Calculations on F on the Ge site in zinc blende GeSi with hybrid DFT (HSE06) (remark: unreliable, as a larger cell changes the relaxation energy greatly) yield an average vibrational quantum for electron capture by a centre of charge 0 of 25 meV.